DFT results

Crystal, Symmetry, System, Theory, Mean nearest-neighbour (NN) spacing [Å], Extent of the slab's atomic coordinates along the surface normal [Å], Minimum interatomic distance [Å]
ordered PtGe0.5Si0.5, "Pmc2_1, #26", "(010)-oriented surface, 6.0 Å film", LDA, 2.351, 4.440, 2.299
PtNiSi, "P3m1, #156", "(11-20)-oriented surface, 5.8 Å film", PBE, 2.316, 3.964, 2.253